r2SCAN+rVV10 predicts that GeO<sub>2</sub>SeSr [Cm, #8] has a heat of formation of -2.02 eV/atom.
PBE+U predicts that Mn5O8(OH)2 [Cm] has a largest site-resolved magnetic moment of 3.43 Bohr magnetons, a magnetic polarization J of 1.24 T and an energy of the lowest non-ferromagnetic order relative to the ferromagnetic state of 10 meV per magnetic atom.